Within HSE06, orthorhombic BaBr2 (Pnma) (r2SCAN+rVV10 optimized structure) is found to have a calculated bandgap of 5.35 eV.
Within vdW-DF2, cubic SiB6 (Pm-3m) is found to have a C33 of 378 GPa, a C44 of 2.1 GPa and a C66 of 2.1 GPa.
Within PBE, tetragonal ZnIn2Te4 (I-4) is found to have a heat of formation of -0.38 eV/atom.
Within r²SCAN+rVV10, corrected for spin-orbit coupling, KGaSnSe4 (I222) is found to have a heat of formation of -0.82 eV/atom.